Simulation summary

Task: estimate the rev-vdW-DF2 result for the elementary step Al(CH3CH(CH2)CH3)2* + ZrCl4* → Al(CH3CH(CH2)CH3)2Cl* + ZrCl3* over the Al-terminated D023 ZrAl3(110) slab (remark: further bonds break past the saddle).
Answer: transition-state Zr–Cl bond length for the bond being broken 3.45 Å, Al-Cl bond length in the transition state (forming bond) 3.52 Å, absolute value of the transition-state imaginary frequency, frozen slab 75 cm-1, net Bader charge on the adsorbate in the activated complex -2.09 e and ZPE difference between transition state and initial state -0.01 eV